Computed values

Formula & Case & Method & Remark & c-axis longitudinal acoustic velocity with piezoelectric stiffening [km s⁻¹] \\
\hline
wurtzite ZnO with Li on 25% of the cation sites and Ga on 25% of the cation sites & stress-free, one quasi-random Zn24Li12Ga12O48 cell & r²SCAN+rVV10 & not checked against measurements & 6.26 \\
Sr/Hf co-substituted wurtzite GaN with cation-site fractions of 25% Sr and 25% Hf & unstressed, disorder represented by a single Ga$_{24}$Sr$_{12}$Hf$_{12}$N$_{48}$ quasirandom cell & HSE06 & not checked against measurements & 5.24 \\
wurtzite Al$_{0.67}$Sc$_{0.33}$N in which Be replaces 12.5% of the cations and 4.17% of the N sites are left vacant for charge compensation & unstressed, disorder represented by a single Al$_{26}$Sc$_{16}$Be$_{6}$N$_{46}$ quasirandom cell & r²SCAN+rVV10 & - & 8.49 \\
wurtzite GaN with Sc on 50% of the cation sites & (0001) film at -1% biaxial strain, one quasi-random Ga24Sc24N48 cell & PBEsol & not checked against measurements & 6.55 \\
Be/Hf co-substituted wurtzite AlN with cation-site fractions of 25% Be and 25% Hf & unstressed, disorder represented by a single Al$_{24}$Be$_{12}$Hf$_{12}$N$_{48}$ quasirandom cell & r2SCAN & - & 7.18 \\
wurtzite GaN with 33.3% Sc on the cation sublattice & (0001) film, ε$_{xx}$ = ε$_{yy}$ = +2%, single SQS cell (Ga$_{32}$Sc$_{16}$N$_{48}$) & r²SCAN+rVV10 & not checked against measurements & 6.85 \\
Mg/Nb co-substituted wurtzite GaN with cation-site fractions of 25% Mg and 12.5% Nb & unstressed, disorder represented by a single Ga$_{30}$Mg$_{12}$Nb$_{6}$N$_{48}$ quasirandom cell & PBEsol & not checked against measurements & 7.03 \\
wurtzite AlN with 33.3% Sc on the cation sublattice & (0001) film, ε$_{xx}$ = ε$_{yy}$ = -2%, single SQS cell (Al$_{32}$Sc$_{16}$N$_{48}$) & r2SCAN & not checked against measurements & 9.29 \\
Ca/Zr co-substituted wurtzite GaN with cation-site fractions of 8.33% Ca and 8.33% Zr & (0001) film, ε$_{xx}$ = ε$_{yy}$ = 0%, single SQS cell (Ga$_{40}$Ca$_{4}$Zr$_{4}$N$_{48}$) & PBEsol & not checked against measurements & 7.14 \\
wurtzite AlN with Ga on 12.5% of the cation sites and Y on 12.5% of the cation sites & stress-free, one quasi-random Al36Ga6Y6N48 cell & PBEsol & - & 8.87 \\
wurtzite AlN with Zn on 33.3% of the cation sites and Ta on 16.7% of the cation sites & stress-free, one quasi-random Al24Zn16Ta8N48 cell & PBEsol & linear only in small strains & 6.48 \\
Mg/Mo co-substituted wurtzite GaN with cation-site fractions of 25% Mg and 8.33% Mo & unstressed, disorder represented by a single Ga$_{32}$Mg$_{12}$Mo$_{4}$N$_{48}$ quasirandom cell & HSE06 & not checked against measurements & 7.38 \\
Zn/Ti co-substituted wurtzite AlN with cation-site fractions of 12.5% Zn and 12.5% Ti & unstressed, disorder represented by a single Al$_{36}$Zn$_{6}$Ti$_{6}$N$_{48}$ quasirandom cell & HSE06 & - & 9.41 \\
wurtzite GaN with 33.3% La on the cation sublattice & unstressed, disorder represented by a single Ga$_{32}$La$_{16}$N$_{48}$ quasirandom cell & r²SCAN+rVV10 & not checked against measurements & 5.88 \\
wurtzite Al0.75Sc0.25N with Y on 8.33% of the cation sites & stress-free, one quasi-random Al32Sc12Y4N48 cell & r²SCAN+rVV10 & - & 8.72 \\
Ca,O-codoped wurtzite Al$_{0.75}$Sc$_{0.25}$N with 2.08% of the cation sites occupied by Ca and 2.08% of the anion sites by O & unstressed, disorder represented by a single Al$_{35}$Sc$_{12}$CaN$_{47}$O quasirandom cell & r²SCAN+rVV10 & - & 9.29 \\